Relaxed structures from a DFT study of ClF3 adsorbed on fluorinated anatase TiO2(101), with 5.2 terminal F and 5.2 bridging F per nm²

They can include metastable forms and reference structures, such as a clean host or a free molecule. Learned potentials proposed many of the starting structures, and made any amorphous part.

A slab (ClF27O84Ti48), relaxed in r2SCAN+rVV10 with the first 42 atoms held:
160
Lattice="11.3252 0 0 0 10.2475 0 0 0 36" pbc="T T F"
F 3.767 3.546 5.002
F 7.538 3.544 5.002
F 11.314 3.545 5
F 1.879 8.669 5.002
F 5.65 8.667 5.001
F 9.429 8.669 5.001
F 3.764 1.224 6.089
F 7.542 1.224 6.09
F 11.317 1.224 6.089
F 1.877 6.347 6.089
F 5.652 6.347 6.089
F 9.429 6.348 6.089
Ti 3.766 3.128 6.697
Ti 7.542 3.128 6.697
Ti 11.317 3.127 6.695
Ti 1.878 8.25 6.697
Ti 5.652 8.25 6.696
Ti 9.428 8.251 6.696
O 1.878 3.411 6.979
O 5.653 3.412 6.982
O 9.428 3.411 6.98
O 3.765 8.535 6.982
O 7.541 8.535 6.98
O 11.316 8.536 6.98
O 3.765 4.921 7.495
O 7.541 4.921 7.494
O 11.316 4.92 7.494
O 1.878 10.044 7.495
O 5.653 10.044 7.493
O 9.428 10.045 7.494
Ti 3.766 0.142 7.724
Ti 7.541 0.141 7.724
Ti 11.317 0.142 7.724
Ti 1.879 5.265 7.725
Ti 5.654 5.265 7.725
Ti 9.43 5.266 7.725
O 3.767 1.957 8.402
O 7.542 1.957 8.403
O 11.316 1.958 8.403
O 1.879 7.081 8.402
O 5.655 7.081 8.403
O 9.43 7.081 8.403
O 1.878 4.925 9.568
O 5.653 4.925 9.568
O 9.429 4.925 9.567
O 3.766 10.049 9.568
O 7.54 10.048 9.568
O 11.316 10.049 9.567
Ti 3.766 1.675 10.265
Ti 7.541 1.676 10.264
Ti 11.317 1.676 10.264
Ti 1.879 6.799 10.265
Ti 5.654 6.8 10.265
Ti 9.429 6.8 10.265
O 1.879 2.019 10.469
O 5.653 2.019 10.469
O 9.429 2.019 10.468
O 3.766 7.143 10.467
O 7.541 7.143 10.469
O 11.317 7.143 10.468
O 3.766 3.508 11.026
O 7.541 3.509 11.023
O 11.316 3.509 11.024
O 1.879 8.633 11.025
O 5.654 8.632 11.026
O 9.429 8.633 11.025
Ti 1.879 3.855 11.224
Ti 5.654 3.854 11.22
Ti 9.429 3.854 11.22
Ti 3.766 8.978 11.222
Ti 7.541 8.979 11.222
Ti 11.317 8.979 11.222
O 3.766 0.587 11.907
O 7.541 0.589 11.907
O 11.317 0.589 11.907
O 1.88 5.713 11.907
O 5.653 5.712 11.907
O 9.429 5.712 11.906
O 1.878 3.557 13.096
O 5.656 3.555 13.095
O 9.427 3.554 13.092
O 3.766 8.677 13.097
O 7.541 8.679 13.095
O 11.317 8.679 13.095
Ti 3.765 0.284 13.775
Ti 7.541 0.287 13.775
Ti 11.317 0.287 13.775
Ti 1.879 5.409 13.775
Ti 5.653 5.411 13.774
Ti 9.429 5.412 13.774
O 1.879 0.631 13.979
O 5.654 0.633 13.976
O 9.429 0.636 13.976
O 3.766 5.759 13.978
O 7.54 5.758 13.977
O 11.318 5.759 13.976
O 3.766 2.122 14.526
O 7.539 2.121 14.544
O 11.318 2.122 14.54
O 1.879 7.246 14.54
O 5.653 7.245 14.541
O 9.429 7.245 14.538
Ti 5.651 2.458 14.744
Ti 9.43 2.461 14.745
Ti 7.541 7.583 14.748
Ti 11.317 7.583 14.75
Ti 1.881 2.457 14.754
Ti 3.766 7.583 14.753
O 1.883 4.347 15.434
O 5.647 4.343 15.429
O 9.432 4.348 15.423
O 3.769 9.471 15.434
O 7.54 9.471 15.43
O 11.314 9.47 15.429
O 1.899 2.187 16.607
O 5.63 2.185 16.61
O 9.431 2.196 16.607
O 3.763 7.314 16.616
O 7.542 7.316 16.609
O 11.319 7.315 16.61
Ti 1.877 4.026 17.264
Ti 5.654 4.041 17.262
Ti 9.43 4.04 17.256
Ti 3.76 9.153 17.265
Ti 7.544 9.16 17.261
Ti 11.319 9.161 17.261
O 3.764 4.344 17.546
O 7.546 4.384 17.485
O 11.314 4.382 17.494
O 1.88 9.493 17.51
O 5.652 9.496 17.517
O 9.429 9.488 17.514
O 7.543 0.757 18.014
O 11.315 0.755 18.024
O 1.884 5.874 18.041
O 5.649 5.877 18.021
O 9.429 5.885 18.041
O 3.764 0.754 18.059
Ti 5.654 1.042 18.304
Ti 9.432 1.04 18.319
Ti 3.763 6.151 18.342
Ti 7.544 6.161 18.32
Ti 11.318 6.161 18.328
Ti 1.88 1.033 18.355
F 1.772 2.925 18.901
F 5.762 2.947 18.892
F 9.426 2.947 18.901
F 3.765 8.061 18.913
F 7.536 8.063 18.908
F 11.322 8.065 18.908
F 1.84 0.553 20.028
F 5.687 0.649 20.026
F 9.42 0.624 20.014
F 7.519 5.723 20.012
F 11.318 5.734 20.02
F 3.791 5.75 20.039
F 3.688 2.706 20.678
Cl 4.932 2.558 21.89
F 4.244 3.809 22.636
F 6.095 2.514 23.136

A slab (ClF27O84Ti48), relaxed in r2SCAN+rVV10 with the first 42 atoms held:
160
Lattice="11.3252 0 0 0 10.2475 0 0 0 36" pbc="T T F"
F 3.767 3.546 5.002
F 7.538 3.544 5.002
F 11.314 3.545 5
F 1.879 8.669 5.002
F 5.65 8.667 5.001
F 9.429 8.669 5.001
F 3.764 1.224 6.089
F 7.542 1.224 6.09
F 11.317 1.224 6.089
F 1.877 6.347 6.089
F 5.652 6.347 6.089
F 9.429 6.348 6.089
Ti 3.766 3.128 6.697
Ti 7.542 3.128 6.697
Ti 11.317 3.127 6.695
Ti 1.878 8.25 6.697
Ti 5.652 8.25 6.696
Ti 9.428 8.251 6.696
O 1.878 3.411 6.979
O 5.653 3.412 6.982
O 9.428 3.411 6.98
O 3.765 8.535 6.982
O 7.541 8.535 6.98
O 11.316 8.536 6.98
O 3.765 4.921 7.495
O 7.541 4.921 7.494
O 11.316 4.92 7.494
O 1.878 10.044 7.495
O 5.653 10.044 7.493
O 9.428 10.045 7.494
Ti 3.766 0.142 7.724
Ti 7.541 0.141 7.724
Ti 11.317 0.142 7.724
Ti 1.879 5.265 7.725
Ti 5.654 5.265 7.725
Ti 9.43 5.266 7.725
O 3.767 1.957 8.402
O 7.542 1.957 8.403
O 11.316 1.958 8.403
O 1.879 7.081 8.402
O 5.655 7.081 8.403
O 9.43 7.081 8.403
O 1.878 4.925 9.568
O 5.653 4.925 9.568
O 9.429 4.924 9.567
O 3.766 10.048 9.567
O 7.54 10.048 9.567
O 11.316 10.049 9.567
Ti 3.767 1.675 10.265
Ti 7.541 1.676 10.264
Ti 11.317 1.677 10.264
Ti 1.879 6.799 10.265
Ti 5.654 6.799 10.265
Ti 9.429 6.8 10.265
O 1.879 2.019 10.468
O 5.653 2.019 10.468
O 9.429 2.019 10.468
O 3.766 7.142 10.467
O 7.541 7.143 10.469
O 11.317 7.143 10.469
O 3.766 3.508 11.027
O 7.541 3.509 11.024
O 11.317 3.509 11.025
O 1.879 8.632 11.024
O 5.654 8.632 11.025
O 9.429 8.633 11.024
Ti 1.879 3.855 11.223
Ti 5.654 3.855 11.224
Ti 9.429 3.854 11.22
Ti 3.767 8.978 11.221
Ti 7.541 8.979 11.221
Ti 11.317 8.979 11.221
O 3.766 0.587 11.906
O 7.541 0.589 11.906
O 11.317 0.589 11.906
O 1.881 5.712 11.909
O 5.652 5.713 11.908
O 9.429 5.712 11.906
O 1.877 3.555 13.097
O 5.655 3.556 13.097
O 9.429 3.554 13.093
O 3.766 8.677 13.096
O 7.541 8.679 13.094
O 11.318 8.679 13.094
Ti 3.767 0.284 13.774
Ti 7.54 0.287 13.774
Ti 11.317 0.287 13.774
Ti 1.88 5.409 13.777
Ti 5.654 5.408 13.776
Ti 9.429 5.412 13.774
O 1.879 0.633 13.977
O 5.654 0.632 13.977
O 9.429 0.638 13.973
O 3.767 5.758 13.981
O 7.541 5.758 13.976
O 11.318 5.757 13.976
O 3.766 2.122 14.527
O 7.539 2.121 14.543
O 11.319 2.121 14.544
O 1.88 7.245 14.54
O 5.654 7.245 14.54
O 9.429 7.245 14.536
Ti 1.882 2.458 14.749
Ti 9.429 2.461 14.744
Ti 7.541 7.583 14.747
Ti 11.318 7.583 14.746
Ti 5.651 2.457 14.754
Ti 3.767 7.583 14.751
O 1.884 4.343 15.434
O 5.651 4.344 15.434
O 9.429 4.349 15.423
O 3.766 9.472 15.433
O 7.544 9.471 15.427
O 11.313 9.47 15.427
O 1.903 2.182 16.612
O 5.629 2.185 16.61
O 9.429 2.197 16.606
O 3.768 7.316 16.615
O 7.54 7.316 16.607
O 11.318 7.316 16.607
Ti 1.88 4.033 17.267
Ti 5.656 4.027 17.265
Ti 9.429 4.04 17.256
Ti 3.768 9.154 17.264
Ti 7.539 9.163 17.259
Ti 11.314 9.161 17.258
O 3.768 4.343 17.547
O 7.545 4.378 17.495
O 11.314 4.378 17.495
O 1.881 9.5 17.504
O 5.651 9.498 17.506
O 9.428 9.487 17.513
O 7.543 0.759 18.014
O 11.314 0.759 18.011
O 1.884 5.875 18.028
O 5.65 5.875 18.032
O 9.43 5.885 18.032
O 3.766 0.749 18.079
Ti 1.874 1.039 18.32
Ti 5.652 1.036 18.347
Ti 9.425 1.04 18.316
Ti 3.769 6.152 18.34
Ti 7.541 6.162 18.322
Ti 11.317 6.162 18.32
F 1.788 2.933 18.902
F 5.752 2.928 18.904
F 9.429 2.946 18.901
F 0.002 8.067 18.904
F 3.764 8.064 18.912
F 7.532 8.067 18.904
F 5.728 0.547 20.025
F 1.808 0.58 20.023
F 9.433 0.623 20.012
F 7.541 5.737 20.014
F 11.323 5.737 20.013
F 3.765 5.752 20.035
F 3.796 2.482 20.718
Cl 3.54 1.342 22.016
F 4.841 1.975 22.722
F 3.393 0.28 23.34

A slab (ClF27O84Ti48), relaxed in r2SCAN+rVV10 with the first 42 atoms held:
160
Lattice="11.3252 0 0 0 10.2475 0 0 0 36" pbc="T T F"
F 3.767 3.546 5.002
F 7.538 3.544 5.002
F 11.314 3.545 5
F 1.879 8.669 5.002
F 5.65 8.667 5.001
F 9.429 8.669 5.001
F 3.764 1.224 6.089
F 7.542 1.224 6.09
F 11.317 1.224 6.089
F 1.877 6.347 6.089
F 5.652 6.347 6.089
F 9.429 6.348 6.089
Ti 3.766 3.128 6.697
Ti 7.542 3.128 6.697
Ti 11.317 3.127 6.695
Ti 1.878 8.25 6.697
Ti 5.652 8.25 6.696
Ti 9.428 8.251 6.696
O 1.878 3.411 6.979
O 5.653 3.412 6.982
O 9.428 3.411 6.98
O 3.765 8.535 6.982
O 7.541 8.535 6.98
O 11.316 8.536 6.98
O 3.765 4.921 7.495
O 7.541 4.921 7.494
O 11.316 4.92 7.494
O 1.878 10.044 7.495
O 5.653 10.044 7.493
O 9.428 10.045 7.494
Ti 3.766 0.142 7.724
Ti 7.541 0.141 7.724
Ti 11.317 0.142 7.724
Ti 1.879 5.265 7.725
Ti 5.654 5.265 7.725
Ti 9.43 5.266 7.725
O 3.767 1.957 8.402
O 7.542 1.957 8.403
O 11.316 1.958 8.403
O 1.879 7.081 8.402
O 5.655 7.081 8.403
O 9.43 7.081 8.403
O 1.878 4.925 9.568
O 5.653 4.925 9.568
O 9.429 4.925 9.567
O 3.766 10.048 9.568
O 7.54 10.048 9.568
O 11.316 10.049 9.567
Ti 3.765 1.676 10.265
Ti 7.541 1.676 10.264
Ti 11.316 1.676 10.264
Ti 1.878 6.8 10.265
Ti 5.654 6.801 10.264
Ti 9.429 6.801 10.265
O 1.879 2.019 10.469
O 5.653 2.019 10.469
O 9.429 2.018 10.469
O 3.766 7.144 10.467
O 7.541 7.144 10.468
O 11.316 7.144 10.468
O 3.766 3.508 11.025
O 7.541 3.509 11.022
O 11.316 3.509 11.024
O 1.879 8.633 11.025
O 5.653 8.632 11.026
O 9.429 8.633 11.025
Ti 1.878 3.855 11.223
Ti 5.654 3.854 11.22
Ti 9.429 3.854 11.22
Ti 3.766 8.979 11.222
Ti 7.541 8.979 11.222
Ti 11.316 8.979 11.222
O 3.766 0.588 11.907
O 7.541 0.589 11.908
O 11.317 0.589 11.907
O 1.879 5.713 11.907
O 5.652 5.713 11.906
O 9.429 5.712 11.905
O 1.878 3.558 13.095
O 5.656 3.556 13.094
O 9.427 3.554 13.092
O 3.765 8.678 13.097
O 7.541 8.68 13.095
O 11.317 8.679 13.095
Ti 3.765 0.285 13.775
Ti 7.541 0.287 13.775
Ti 11.317 0.286 13.775
Ti 1.878 5.41 13.775
Ti 5.653 5.412 13.771
Ti 9.429 5.412 13.773
O 1.879 0.631 13.979
O 5.654 0.633 13.977
O 9.428 0.636 13.977
O 3.766 5.761 13.976
O 7.54 5.759 13.975
O 11.317 5.759 13.975
O 3.766 2.123 14.526
O 7.539 2.122 14.543
O 11.318 2.122 14.539
O 1.879 7.246 14.541
O 5.653 7.246 14.54
O 9.428 7.245 14.538
Ti 5.651 2.458 14.745
Ti 9.43 2.461 14.745
Ti 7.54 7.583 14.75
Ti 1.88 2.458 14.753
Ti 3.765 7.584 14.752
Ti 11.317 7.583 14.751
O 1.882 4.347 15.433
O 5.646 4.347 15.427
O 9.431 4.348 15.423
O 3.769 9.471 15.434
O 7.54 9.47 15.431
O 11.315 9.47 15.43
O 1.897 2.187 16.607
O 5.631 2.19 16.609
O 9.432 2.196 16.607
O 3.763 7.314 16.615
O 7.542 7.315 16.609
O 11.317 7.314 16.61
Ti 1.876 4.027 17.263
Ti 5.654 4.041 17.255
Ti 9.43 4.039 17.256
Ti 3.762 9.156 17.266
Ti 7.544 9.159 17.262
Ti 11.319 9.159 17.262
O 3.764 4.346 17.543
O 7.545 4.383 17.484
O 11.313 4.38 17.495
O 1.879 9.492 17.512
O 5.652 9.491 17.521
O 9.43 9.486 17.515
O 7.544 0.756 18.011
O 11.315 0.754 18.026
O 1.883 5.875 18.037
O 5.648 5.878 18.021
O 9.428 5.882 18.045
O 3.764 0.755 18.055
Ti 5.654 1.036 18.316
Ti 9.431 1.039 18.319
Ti 3.763 6.156 18.332
Ti 7.541 6.159 18.323
Ti 11.317 6.16 18.329
Ti 1.878 1.035 18.351
F 1.781 2.928 18.9
F 5.757 2.949 18.897
F 9.422 2.946 18.901
F 3.762 8.062 18.912
F 7.54 8.059 18.91
F 11.322 8.064 18.909
F 1.85 0.573 20.029
F 9.417 0.625 20.015
F 5.695 0.655 20.024
F 7.507 5.711 20.012
F 11.323 5.731 20.02
F 3.788 5.755 20.034
F 3.694 2.802 20.754
Cl 5.013 3.42 21.702
F 3.913 4.191 22.589
F 6.218 4.091 22.701
